Calculated properties

Task: estimate the GGA-PBEsol result for Pt2Ni2AgIrAl6 (space group I4mm, tetragonal).
Answer: transverse speed of sound in a polycrystal 2.391 km/s and elastic Debye temperature 336.3 K

Q: What does HSE06+D3(BJ) give for AsSeI (space group P2_1/m, monoclinic) (remark: without LO-TO splitting)?
A: The highest zone-center phonon is 262 cm⁻¹.

Task: estimate the DFT-LDA result for SrPtF (space group R-3m, rhombohedral) (remark: doubtful: it includes the strain energy of another functional's geometry).
Answer: formation energy -2.3 eV per atom

Task: estimate the MACE-MPA-0 (machine-learned potential) result for NbNi2 (space group Cmcm, orthorhombic).
Answer: bulk modulus 168 GPa

Task: estimate the r²SCAN result for MgZrTiO5 (space group Cmc2_1, orthorhombic) (under 4 GPa) (remark: without LO-TO splitting).
Answer: highest zone-center phonon 774 cm⁻¹

Task: estimate the HSE result for GeSi2 (space group P3m1).
Answer: calculated band gap 1.1 eV

Task: estimate the HSE result for purple plague (AuAl2) (space group Fm-3m, cubic).
Answer: density of states within about 0.4 eV of the Fermi level 0.301 states/eV per atom

Task: estimate the SevenNet-l3i5+D3(BJ) (machine-learned potential) result for K2FeGeTe4 (space group I-42m, tetragonal) (under uniaxial strain of +1% in the [001] direction).
Answer: volume 31 Å³ per atom

Q: What does DFT-LDA give for GaAl3N3Bi (space group P3m1) (remark: without LO-TO splitting)?
A: The highest zone-center phonon is 761 cm⁻¹.

Task: estimate the MACE-MPA-0 (machine-learned potential) result for LiHfPtGa (space group F-43m, cubic).
Answer: volume 15 Å³ per atom

Q: What does r²SCAN give for copper(I) tetracyanoborate (CuBC4N4) (space group P-43m, cubic) (under uniaxial strain of -1.5% in the [001] direction)?
A: The static dielectric constant is 3.

Task: estimate the GGA-PBEsol result for chalcopyrite magnesium silicon diphosphide.
Answer: elastic constant C33 78.48 GPa, elastic constant C44 50.04 GPa, Poisson's ratio (Hill average) 0.315, longitudinal speed of sound in a polycrystal 7.186 km/s, transverse speed of sound in a polycrystal 3.736 km/s and elastic Debye temperature 453.2 K

Task: estimate the HSE06+D3(BJ) result for Y3N2 (space group R-3m).
Answer: density of states within about 0.2 eV of the Fermi level 0.418 states/eV per atom

Q: What does MACE-MPA-0 (machine-learned potential) give for Nb4Au3 (space group P6/mmm, hexagonal) (fixed Nb4Cu3 cell) (remark: without LO-TO splitting)?
A: The highest zone-center phonon is 386 cm⁻¹.

Task: estimate the GGA-PBEsol result for CdZn3S4 (space group R3m, rhombohedral).
Answer: static dielectric constant 9

Q: What does GGA-PBEsol give for Cs4ZnAs2 (space group R-3m)?
A: The elastic constant C33 is 31.28 GPa, the elastic constant C44 is 3.90 GPa, the Poisson's ratio (Hill average) is 0.302, the longitudinal speed of sound in a polycrystal is 2.293 km/s, the transverse speed of sound in a polycrystal is 1.220 km/s and the elastic Debye temperature is 115.3 K.

Task: estimate the PET-MAD-S 1.6 (machine-learned potential) result for cubic indium(III) phosphide (space group F-43m, cubic) (-0.75% isotropic strain within the (110) plane).
Answer: energy relative to the unstrained cell 1.110 meV/atom and mean in-plane stress, positive in tension -0.927 GPa

Task: estimate the r²SCAN result for Ti6HfNb2In3 (space group Cmmm, orthorhombic) (+2.4% biaxial (001) strain at constant perpendicular cell length).
Answer: density of states within about 0.4 eV of the Fermi level 1.129 states/eV per atom, energy relative to the unstrained cell 15.74 meV/atom and mean in-plane stress, positive in tension 5.344 GPa

Q: What does PET-OMAD-S (machine-learned potential) give for LiScTe2 (space group P-3m1)?
A: The volume is 25 Å³ per atom.

Q: What does GGA-PBEsol give for δ-AuSn (space group P63/mmc) (+2.4% biaxial strain in the (0001) plane, other dimensions held) (remark: doubtful)?
A: The energy relative to the unstrained cell is 14.99 meV/atom.

Q: What does GGA-PBEsol give for anti-ReO3-type trisodium nitride?
A: The density of states within about 0.2 eV of the Fermi level is 0.700 states/eV per atom and the mean Fermi velocity is 1.274 10⁵ m/s.

Q: What does HSE give for Pd3Pt3Ag2 (space group C2/m, monoclinic)?
A: The volume is 15 Å³ per atom.

Task: estimate the PET-OMat-S (machine-learned potential) result for Au4CuSi (space group P4/mmm, tetragonal).
Answer: volume 18 Å³ per atom

Task: estimate the AM05 result for ZrTiCu4In2 (space group P4/mmm, tetragonal).
Answer: density of states within about 0.2 eV of the Fermi level 0.418 states/eV per atom